Computed values

In7PAs5Sb (No. 160)
functional: PET-OMAD-S (machine-learned potential)
remark: without LO-TO splitting
highest optical phonon frequency at Γ: 308 1/cm